{"compound": "L12 Fe₃Pt", "system": "(111) surface, 8.5 Å thin film", "method": "DFT-LDA", "work function [eV]": 5.3}
{"compound": "β-molybdenum monoboride", "system": "(001) surface, 4.6 Å thin film", "method": "DFT (PBEsol)", "work function [eV]": 4.3}